Calculated properties

According to PBE, TiCoAl2 (Fm-3m) has a lowest zone-center optical phonon frequency (negative if imaginary) of 137.0 1/cm.

At the PBEsol level, CuCrOS (Pm) shows a lowest zone-center optical phonon frequency (negative if imaginary) of 53.90 1/cm.

According to MACE-MPA-0 (machine-learned potential), Ag2CoSn (Fm-3m) has a lowest zone-center optical phonon frequency (negative if imaginary) of 96.28 1/cm.

At the r²SCAN level, Mg6SeTe5 (Cmmm) (+0.8% biaxial strain in the (001) plane) shows a lowest zone-center optical phonon frequency (negative if imaginary) of -74.72 1/cm.

At the PBE+D3(BJ) level, ZrS2 (P-3m1) shows a lowest zone-center optical phonon frequency (negative if imaginary) of 157.7 1/cm.

According to r²SCAN, CaGa2P2 (P63/mmc) has a lowest zone-center optical phonon frequency (negative if imaginary) of 60.84 1/cm.

According to GFN1-xTB (tight binding), InB3P4 (P-43m) has a lowest zone-center optical phonon frequency (negative if imaginary) of 14.85 1/cm.

At the MACE-MPA-0 (machine-learned potential) level, AlScSi2O7 (C2) shows a lowest zone-center optical phonon frequency (negative if imaginary) of 104.5 1/cm.

According to MACE-MPA-0 (machine-learned potential), Cu2AsBr (R3m) (remark: doubtful: it relaxed to a cell whose proportions differ from the given one's by over 8%) has a lowest zone-center optical phonon frequency (negative if imaginary) of 33.52 1/cm.

At the PBE level, HfSiN2 (P4/mmm) shows a lowest zone-center optical phonon frequency (negative if imaginary) of -365.8 1/cm.

According to MACE-MPA-0 (machine-learned potential), Cd2InGa3O8 (R-3m) has a lowest zone-center optical phonon frequency (negative if imaginary) of 101.4 1/cm.

At the PET-OMat-S (machine-learned potential) level, Pd2Ni2GeSi3 (Pm) shows a lowest zone-center optical phonon frequency (negative if imaginary) of 107.5 1/cm.

At the PBEsol level, InAlGa2O6 (Cm) shows a lowest zone-center optical phonon frequency (negative if imaginary) of 66.52 1/cm.

According to GFN1-xTB (tight binding), BN (P-6m2) (ε_biax = +2% in the (0001) plane) has a lowest zone-center optical phonon frequency (negative if imaginary) of 13.76 1/cm.

At the MACE-MPA-0 (machine-learned potential) level, KScO2 (R-3m) (ε_biax = +1.6% in the (0001) plane) shows a lowest zone-center optical phonon frequency (negative if imaginary) of 111.3 1/cm.

According to MACE-MPA-0 (machine-learned potential), GaAlSbAs (R3m) has a lowest zone-center optical phonon frequency (negative if imaginary) of 55.36 1/cm.